First-principles data

With PET-OMAD-S (machine-learned potential), we obtain for Mg<sub>3</sub>BaS<sub>4</sub> in Pm-3m (remark: doubtful: the cell and its end members may not have kept one structure) an energy of mixing from MgS and BaS in the Fm-3m structure of 342.8 meV/atom.